Calculated properties

Within r²SCAN on r²SCAN+rVV10 geometries, a surface Ti atom (bonded to 5 N, and to S of the adsorbate; level with the adsorbate-free surface's top heavy atom) beside reacted SOCl2 (split into OS (on Ti) and 2 × Cl (on Ti)) on clean TiN(100) (0.86 nm⁻² coverage) (remark: other products may be lower) is found to have a Bader charge of Ti (ground state) of 1.88 e and a Bader charge of Ti (with the core hole, counting its charge) of 1.51 e.